Calculated properties

At the transition-state theory on optB88-vdW//r2SCAN+rVV10 level, methanesulfonic acid adsorbed on amorphous HfO<sub>2</sub> surface bearing 6.7 OH groups per nm² (1.19 nm² surface unit cell) (remark: not checked against measurements; one patch of a glass that a learned potential made) shows an activation energy for molecular desorption from the Arrhenius equation at 250 °C of 1.14 eV, a log10 of the first-order rate constant for molecular desorption in s⁻¹ at 150 °C of 4.2, a log10 of the first-order rate constant for molecular desorption in s⁻¹ at 250 °C of 6.8, a log10 of the first-order rate constant for molecular desorption in s⁻¹ at 350 °C of 8.6 and a log10 of the first-order rate constant for molecular desorption in s⁻¹ at 450 °C of 9.8.
At the r2SCAN level, an O atom (bonded to 4 In; 2.87 Å from the defect) at interstitial H (charge -1; as a hydroxyl; nearest metals Ga at 2.3 Å, In at 2.4 Å, In at 2.6 Å, Zn at 2.7 Å and In at 2.7 Å) in amorphous phase of In-Ga-Zn-O with 4:1:1 cation stoichiometry (remark: not checked against measurements; a learned potential made the glass; metals trap two of the electrons, and in HSE06 such forms are almost never as stable as charge +1; without the cell's charged background, about 0.2 eV higher per unit of positive charge; with the core hole its sign may differ) shows an O 1s XPS binding energy shift (initial-state approximation) referenced to the mean of all O sites in the defect-free film of 0.00 eV and a defect-induced initial-state shift in the O 1s binding energy of the same atom of 0.17 eV.
According to scalar-relativistic LDA, a single gas-phase pair of neutral Ar and Cu atoms (pair energy minus the sum of the isolated-atom energies, lowest state found) (remark: not checked against measurements) has an interaction energy ΔE<sub>int</sub> at 1.8 Å of 1.154 eV, an interaction energy ΔE<sub>int</sub> at 2 Å of 0.255 eV, an interaction energy ΔE<sub>int</sub> at 2.2 Å of -0.031 eV, an interaction energy ΔE<sub>int</sub> at 2.4 Å of -0.106 eV, an interaction energy ΔE<sub>int</sub> at 2.6 Å of -0.117 eV and an interaction energy ΔE<sub>int</sub> at 2.8 Å of -0.108 eV.
At the HSE06 on r2SCAN geometries level, an O atom (bonded to 2 In and 2 Zn at 1.94 to 2.24 Å) in a-InZnO (In:Zn = 1:2) (defect-free quenched configuration #1) (remark: such values missed their lab check; a learned potential made the glass) shows a ¹⁷O quadrupole coupling C_Q (eQV_zz/h) of 1.44 MHz.
At the DD-RSH-CAM level, Sb on the Zn site in inverse spinel Zn<sub>2</sub>SnO<sub>4</sub> in #91 (at the 4c position, 4 × O at ⟨d⟩ = 1.99 Å) (remark: a further charge may be stable) shows a maximum stable charge state, q<sub>max</sub> of 3 e and a lowest thermodynamically stable charge state of 0.00 e.
According to PBE0-D3(BJ)//ωB97X-D3(BJ), gaseous SiCl3(OCH2CF3) (name: trichloro(2,2,2-trifluoroethoxy)silane) (remark: not checked against measurements) has a vertical ionisation energy (VIE) of 11.39 eV, a first adiabatic ionization energy of 10.76 eV, an adiabatic electron affinity EA_ad of 0.80 eV and a negative-ion vertical detachment energy of 2.97 eV.
According to TASK on r2SCAN+rVV10 geometries, a short-circuited Pd(001)/KNbO<sub>3</sub>(001)/Pd(001) capacitor with a tetragonal P4mm film (16 cation planes thick, ending in NbO2 below and KO above, fcc Pd strained to fit the film, abrupt single-domain model, polarized toward the top interface) (remark: not checked against measurements; carriers spilled into the film in r2SCAN+rVV10, so barriers and fields reflect a pinned band edge, not the interface) has a through-thickness electric field in the film (positive along P, negative against it) of 1.9 MV/cm.
At the r2SCAN+rVV10 level, W_4 on TiN(111) with the next N plane completely substituted by F (putative global minimum, unreacted with the surface) (remark: this method missed its lab check; a larger cell may hold a lower, longer shape; rests on an intact structure that is metastable against reacting with the surface; a lower structure may have been missed; an idealized termination) shows an energy gain per atom on clustering of isolated adatoms (positive if clustering is favorable) of 3.48 eV, a binding energy of one atom to the rest of the adsorbed cluster, relative to an isolated adatom (positive if bound) of 5.31 eV, an E<sub>form</sub> per atom (vs. bulk metal) of 4.65 eV, an E<sub>b</sub> = (E<sub>slab</sub> + n E<sub>atom</sub> − E<sub>cluster</sub>/slab)/n of 3.70 eV and a fragmentation energy into adsorbed clusters of 2 and 2 atoms of 6.22 eV.
At the r2SCAN+rVV10 level, a Pca2_1 Hf<sub>0.5</sub>Zr<sub>0.5</sub>O<sub>2</sub> (111) slab in vacuum (5 cation layers) (polar axis [001], Hf planes alternating with Zr planes, NH-for-O substitution at a coverage of 4 per 45 Å² on each surface) (remark: not checked against measurements; includes the effect of the field from its faces' net charge) shows a half the slab's total excess 2D stress along the 7.14 Å lattice vector (tensile positive) of 1.38 N/m, an excess stress per surface transverse to the 7.14 Å cell edge (positive values tensile) of 2.23 N/m and a magnitude of the shear component of the excess stress per face along the 7.14 Å axis of 0.12 N/m.
According to rev-vdW-DF2, the surface reaction Al(CH<sub>3</sub>CH(CH<sub>2</sub>)CH<sub>3</sub>)2Cl(ads) → Al(CH<sub>3</sub>CH(CH<sub>2</sub>)CH<sub>3</sub>)2(ads) + Cl(ads) on NiAl(110) with mixed Al/Ni termination (remark: this method missed its lab check; the saddle has no imaginary mode on a rigid slab) has a reaction barrier measured from the adsorbed reactant of 0.28 eV and a transition-state energy referenced to the vapour-phase reactant of -1.26 eV.
According to rev-vdW-DF2, the formation of Al(N(CH<sub>3</sub>)<sub>2</sub>)* and (Cp)* from Al(N(CH<sub>3</sub>)<sub>2</sub>)(Cp)* on CoAl(110) with a terminating layer of Al and Co atoms (remark: this method puts whole depositions too far uphill) has a reaction energy at infinite separation of the adsorbed species of 0.06 eV.
At the r2SCAN on r2SCAN+rVV10 geometries level, a Hf atom (in ClH7HfN3Si; bonded to 3 N, and to 4 N of the surface) of the adsorbed product of the step Hf-N-H* + SiH2Cl2 → Hf-N-SiH2Cl* + HCl (earlier: HfCl4 binds at N-H and loses Cl as HCl, then NH3 replaces the grafted group's Cl with NH2, releasing HCl (three times)) on β-Si<sub>3</sub>N<sub>4</sub>(0001) surface with 6.0 NH<sub>2</sub> and 6.0 NH groups per nm² (coverage 0.67 × 10¹⁴ cm⁻²) (remark: the product may have lower forms) shows a Q<sub>Bader</sub> of Hf (ground state) of 2.48 e, a Q<sub>Bader</sub> of Hf (final state, incl. core-hole charge) of 2.51 e and an increase in the adsorbate's Bader electron population with the core hole (an overestimate of the charge transfer) of 0.49.
At the optB88-vdW//rev-vdW-DF2 level, *SiF<sub>2</sub>CH<sub>3</sub> → *CH<sub>3</sub> + *SiF<sub>2</sub> on the Si-terminated (111) facet of NiSi<sub>2</sub> (remark: the same calculation in rev-vdW-DF2 missed its lab check) shows a reaction barrier measured from the adsorbed reactant of 1.64 eV.
According to scalar-relativistic LDA, an isolated pair of neutral C and Zn atoms (lowest electronic state found, relative to the separate atoms) (remark: not checked against measurements) has an interaction energy ΔE<sub>int</sub> at 0.4 Å of 730.1 eV, an interaction energy ΔE<sub>int</sub> at 0.45 Å of 524.4 eV, an interaction energy ΔE<sub>int</sub> at 0.5 Å of 374.4 eV, an interaction energy ΔE<sub>int</sub> at 0.6 Å of 198.4 eV, an interaction energy ΔE<sub>int</sub> at 0.7 Å of 112.3 eV and an interaction energy ΔE<sub>int</sub> at 0.8 Å of 67.20 eV.
According to RPBE + transition-state theory with r2SCAN vibrations, Al<sub>5</sub>W in #182 (W-rich by 0.2 at.%) (remark: the same calculation in r2SCAN missed its lab check on diffusion in compounds; a lower path may exist) has an E<sub>a</sub>(Al, ∥ c, 300 °C) for net transport, non-tracer of 1.71 eV, a log10 D_Al (cm²/s) at 100 °C, ∥ c, net transport, not tracer of -24.8, a log10 D_Al (cm²/s) at 300 °C, ∥ c, net transport, not tracer of -16.7 and a log10 D_Al (cm²/s) at 400 °C, ∥ c, net transport, not tracer of -14.5.
At the ωB97M-V//r2SCAN+rVV10 level, HfCp2Me2 adsorbed on Si(100)-(2×1), with one H on each dimer atom (undissociated, 0.85 molecules/nm²) (remark: not checked against measurements) shows a ΔE<sub>ads</sub> (negative means binding) of -0.68 eV.